A P interstitial in diamond-cubic germanium in #227 (1×10²⁰ cm⁻³ of defects in the -1 charge state, neglecting phonon-carrier scattering) was studied in PBEsol (partly with r2SCAN force constants) + T-matrix and Boltzmann transport (remark: the same calculation in r2SCAN missed its lab check on dopants that give free carriers; rough, as its electronic state depends on the k-points; the host's gap nearly or wholly closes in this functional; rough, as an atom is too loosely held to be harmonic; sensitive to a small gap between the defect's levels), where its suppression of the phonon thermal conductivity at 300 K equals 56 % and its Δ(1/κ) at 300 K equals 25 m K/kW.

Within r2SCAN + T-matrix and Boltzmann transport, a Si interstitial in alpha-aluminium oxide in #167 (charge state +2, free-carrier scattering neglected, defect concentration 1 × 10²⁰ cm⁻³, directionally averaged) (remark: this method missed its lab check on dopants that give free carriers; the defect's scattering is probably a little low) is found to have a suppression of the phonon thermal conductivity at 300 K of 35 % and a Δ(1/κ) at 300 K of 14 m K/kW.

Mo incorporated on the In sublattice in cubic indium(III) arsenide in #216 (1 × 10^20 defects per cm^3, each with charge +1 and 2 unpaired electrons, no phonon scattering by free carriers) was studied in r2SCAN + T-matrix and Boltzmann transport (remark: this method missed its lab check on dopants that give free carriers; the defect's scattering is probably a little low; leaves out scattering by the defect's spin or reorientation; the host's gap nearly or wholly closes in this functional), where its suppression of the phonon thermal conductivity at 300 K equals 23 % and its Δ(1/κ) at 300 K equals 13 m K/kW.

Within PBEsol (partly with r2SCAN force constants) + T-matrix and Boltzmann transport, V on In's site in ZnInGaO4 in R3m (ordered model, charge +1, 1 unpaired electron, no free-carrier scattering, 1e20 defects/cm³, averaged over directions) (remark: the same calculation in r2SCAN missed its lab check on dopants that give free carriers; the defect's scattering is probably a little low; leaves out scattering by the defect's spin or reorientation; the change in the bonds probably reaches beyond the atoms calculated; the real, disordered material conducts heat much less well; probably a little high, from the phonon mesh; sensitive to a small gap between the defect's levels) is found to have a suppression of the phonon thermal conductivity at 300 K of 17 % and a Δ(1/κ) at 300 K of 8.9 m K/kW.

S incorporated on the O sublattice in rutile stannic oxide (defect charge q = 0, n_def = 1 × 10^20 cm^-3, orientation-averaged) was studied in r2SCAN + T-matrix and Boltzmann transport (remark: this method missed its lab check), where its suppression of the phonon thermal conductivity at 300 K equals 23 % and its Δ(1/κ) at 300 K equals 6.5 m K/kW.

Within r2SCAN + T-matrix and Boltzmann transport, Fe incorporated on the Al sublattice in wurtzite aluminium nitride (defect conc. 1E20/cm3, q = +2, 3 unpaired e⁻, directional avg., excl. free-carrier scattering) (remark: this method missed its lab check on dopants that give free carriers; the defect's scattering is probably a little low; leaves out scattering by the defect's spin or reorientation; rough, as its electronic state depends on the k-points; the force constants are rough) is found to have a suppression of the phonon thermal conductivity at 300 K of 65 % and a Δ(1/κ) at 300 K of 5.4 m K/kW.

Nb incorporated on the Ga sublattice in ZB gallium(III) arsenide (net charge +1, 1 unpaired e⁻, 1E20 defects/cc, free-carrier scattering omitted) was studied in r2SCAN + T-matrix and Boltzmann transport (remark: this method missed its lab check on dopants that give free carriers; the defect's scattering is probably a little low; leaves out scattering by the defect's spin or reorientation; sensitive to a small gap between the defect's levels), where its suppression of the phonon thermal conductivity at 300 K equals 44 % and its Δ(1/κ) at 300 K equals 19 m K/kW.

W incorporated on the Ga sublattice in monoclinic gallia (six-fold coordinated Ga site, charge +2, 1 unpaired spin, without free-carrier scattering, 1e20 cm⁻³, directional average) was studied in PBEsol (partly with r2SCAN force constants) + T-matrix and Boltzmann transport (remark: the same calculation in r2SCAN missed its lab check on dopants that give free carriers; the defect's scattering is probably a little low; leaves out scattering by the defect's spin or reorientation; probably a little high, from the phonon mesh), where its suppression of the phonon thermal conductivity at 300 K equals 22 % and its Δ(1/κ) at 300 K equals 17 m K/kW.

Within HSE06 (partly with r2SCAN force constants) + T-matrix and Boltzmann transport, Mn incorporated on the Ga sublattice in wurtzite gallium(III) nitride (defect conc. 1E20/cm3, q = +2, 2 unpaired e⁻, directional avg., excl. free-carrier scattering) (remark: the same calculation in r2SCAN missed its lab check on dopants that give free carriers; the defect's scattering is probably a little low; leaves out scattering by the defect's spin or reorientation; the change in the bonds probably reaches beyond the atoms calculated; from a small supercell, whose images affect the defect strongly) is found to have a suppression of the phonon thermal conductivity at 300 K of 34 % and a Δ(1/κ) at 300 K of 2.1 m K/kW.

Within PBEsol (partly with r2SCAN force constants) + T-matrix and Boltzmann transport, Ni on In's site in bixbyite In2O3 in Ia-3 (S6-symmetric In site, charge -1, 2 unpaired electrons, no free-carrier scattering, 1e20 defects/cm³) (remark: the same calculation in r2SCAN missed its lab check on dopants that give free carriers; the defect's scattering is probably a little low; leaves out scattering by the defect's spin or reorientation) is found to have a suppression of the phonon thermal conductivity at 300 K of 4.1 % and a Δ(1/κ) at 300 K of 3.4 m K/kW.